Calculated properties

| formula | symmetry | method | bulk modulus B0 [GPa] |
|---|---|---|---|
| delafossite CuCoO2 | R-3m | PBEsol | 206 |
| cadmium copper indium sulfide Cd2CuInS4 | I-42m, #121 | PET-MAD-S 1.6 (machine-learned potential) | 64 |
| Cd2Cl5I | C2, #5 | HSE06 | 2 |
| cesium rubidium sulfide CsRb3S2 | P-4m2, #115 | HSEsol | 18 |
| Ag2GeS3SeSr | P1, #1 | r2SCAN | 45 |
| Sc4InN5 | Immm | PBE0 | 212 |
| Ba2Cu3O5 | Cmmm | r2SCAN | 104 |
| Ba4Zn3HgAs4 | P1 | PBEsol | 43 |
| Cs3Ag2Cl | P4/mmm | rev-vdW-DF2 | 11 |
| FrRbTiCl6 | F-43m | PET-MAD-S 1.6 (machine-learned potential) | 17 |
| Al4In2N3P3 | Cm, #8 | PET-MAD-S 1.6 (machine-learned potential) | 113 |
| rubidium magnesium silver telluride RbMgAgTe2 | I-4m2, #119 | LDA | 28 |
| intermetallic BaSr4Ca | P4/mmm, #123 | r2SCAN | 12 |
| intermetallic MgZnGa | P63/mmc, #194 | PET-OMat-S (machine-learned potential) | 49 |
| sodium indium iodide Na2InI3 | Immm, #71 | PET-MAD-S 1.6 (machine-learned potential) | 17 |
| Pb5SSe2Te2 | R3m, #160 | PET-MAD-S 1.6 (machine-learned potential) | 45 |